single Ga atom on suspended single-layer 1T-HfS2 with one V_S in the top face / RPBE on r²SCAN+rVV10 geometries (remark: not checked against measurements) / through-sheet diffusion barrier from above, starting at the landing site: 2.67 eV / bottom-to-top penetration barrier (Eb) from the as-landed adsorbed state: 2.43 eV
one Sb atom on free-standing monolayer 1T-TiS2 with one S vacancy in the upper face / RPBE on r²SCAN+rVV10 geometries (remark: not checked against measurements) / through-sheet diffusion barrier from above, starting at the landing site: 2.85 eV / bottom-to-top penetration barrier (Eb) from the as-landed adsorbed state: 2.19 eV
one Mg atom on suspended single-layer 1T-ZrS2 with a closest-spaced pair of V_S, one per face / RPBE on r²SCAN+rVV10 geometries (remark: not checked against measurements; the empty opening is metastable) / barrier to cross the sheet from its landing position: 1.54 eV
one Sb atom on free-standing monolayer 1H-MoS2 with a vacancy of one Mo and three of its S neighbours (cut from the upper face) / r²SCAN+rVV10 (remark: not checked against measurements; leaving the opening costs more) / through-sheet diffusion barrier from above, starting at the landing site: 1.13 eV / bottom-to-top penetration barrier (Eb) from the as-landed adsorbed state: 1.00 eV
single Cr atom on S-deficient freestanding monolayer 1H-WS2, one S atom removed from the top surface / r²SCAN+rVV10 (remark: not checked against measurements; assumes that the spin changes freely) / through-sheet diffusion barrier from above, starting at the landing site: 4.58 eV / bottom-to-top penetration barrier (Eb) from the as-landed adsorbed state: 3.31 eV
single Ir atom on suspended single-layer 1T-TiS2 with one V_S in the top face / RPBE on r²SCAN+rVV10 geometries (remark: not checked against measurements; assumes that the spin changes freely) / through-sheet diffusion barrier from above, starting at the landing site: 1.11 eV / bottom-to-top penetration barrier (Eb) from the as-landed adsorbed state: 1.60 eV
one Na atom on free-standing monolayer 1T-ZrS2 with two S vacancies, one in each face and as close as they can be / r²SCAN+rVV10 (remark: not checked against measurements; the empty opening is metastable) / barrier to cross the sheet from its landing position: 2.12 eV
single Li adatom on free-standing pristine monolayer 1H-MoS2 under 2% biaxial tensile strain / HSE06+rVV10 on r²SCAN+rVV10 geometries (remark: not checked against measurements; the saddle is unconfirmed; assumes that the spin changes freely) / barrier to cross the sheet from its landing position: 3.50 eV
one Al atom on suspended single-layer 1T-ZrS2 with a closest-spaced pair of V_S, one per face / r²SCAN+rVV10 (remark: not checked against measurements; the empty opening is metastable) / barrier to cross the sheet from its landing position: 0.85 eV
one Au adatom on unsupported graphene with one missing C atom, under 4% biaxial tension / r²SCAN+rVV10 (remark: not checked against measurements; leaving the opening costs more) / barrier to cross the sheet from its landing position: 1.23 eV
one Ag atom on free-standing pristine monolayer 1H-MoS2 / r²SCAN+rVV10 (remark: not checked against measurements) / barrier to cross the sheet from its landing position: 6.35 eV
Ti adatom on free-standing graphene with a divacancy / rev-vdW-DF2 on r²SCAN+rVV10 geometries (remark: not checked against measurements; leaving the opening costs more) / barrier to cross the sheet from its landing position: 1.31 eV
one Y atom on free-standing monolayer h-BN with a single B vacancy / rev-vdW-DF2 on r²SCAN+rVV10 geometries (remark: not checked against measurements; leaving the opening costs more) / barrier to cross the sheet from its landing position: 3.37 eV
one Ru atom on free-standing monolayer 1H-MoS2 with O in place of one S of the upper face / HSE06+rVV10 on r²SCAN+rVV10 geometries (remark: not checked against measurements; assumes that the spin changes freely) / through-sheet diffusion barrier from above, starting at the landing site: 2.53 eV / bottom-to-top penetration barrier (Eb) from the as-landed adsorbed state: 2.83 eV
one Br atom on free-standing monolayer h-BN with a divacancy / r²SCAN+rVV10 (remark: r2SCAN+rVV10 missed the one such barrier measured; bonds of the sheet break open; only between two bound sites, not for getting free; leaving the opening costs more) / Ea for sheet penetration from the landing site: 0.84 eV
one nickel atom on an unsupported 1H-WS2 monolayer with two neighbouring sulfur vacancies on the upper side / r²SCAN+rVV10 (remark: not checked against measurements) / through-sheet diffusion barrier from above, starting at the landing site: 3.70 eV / bottom-to-top penetration barrier (Eb) from the as-landed adsorbed state: 2.54 eV